According to PBEsol on HSE06 geometries, Sr on Hf's site next to W on Hf's site in monoclinic HfO2 (P21/c) (charge -1, spin 1/2, about C1 symmetry, nucleus: Hf with 7 O at 2.06 to 2.26 Å, 3.45 Å from the atom with the most spin) (remark: hardly checked against measurements for such a metal; the isotropic part lacks core polarization) has an isotropic component of the ¹⁷⁷Hf hyperfine tensor of 10.1 MHz and a ¹⁷⁷Hf anisotropic hyperfine parameter b (A∥ = a + 2b) of -0.21 MHz.